Computed values

According to DFT-PBEsol, SiO<sub>2</sub> (silica) (P3<sub>1</sub>21) (α-quartz form, balanced biaxial tensile strain parallel to (0001), with Poisson relaxation along the normal) has a mean in-plane true stress σ<sub>∥</sub> (biaxial ε = 8%) of 7.22 GPa, a mean in-plane true stress σ<sub>∥</sub> (biaxial ε = 10%) of 9.95 GPa, a mean in-plane true stress σ<sub>∥</sub> (biaxial ε = 12%) of 12.7 GPa, a mean in-plane true stress σ<sub>∥</sub> (biaxial ε = 14%) of 15.3 GPa, a mean in-plane true stress σ<sub>∥</sub> (biaxial ε = 16%) of 18.0 GPa and a mean in-plane true stress σ<sub>∥</sub> (biaxial ε = 18%) of 20.5 GPa.

At the HSE06 on r2SCAN geometries level, a Ga atom (bonded to 4 O; to 5 O without the defect; 2.88 Å from the defect) at an O vacancy (charge +2; the missing O was bonded to 1 In, 2 Ga and 1 Zn; nearest metals In at 2.3 Å, Zn at 2.3 Å, Ga at 2.4 Å, Ga at 2.7 Å and Ga at 2.9 Å) in amorphous form of InGaZnO<sub>4</sub> (remark: such values missed their lab check; a learned potential made the glass; includes a lasting rearrangement of the glass) shows a ⁷¹Ga quadrupole coupling constant (C_Q) of 30.3 MHz.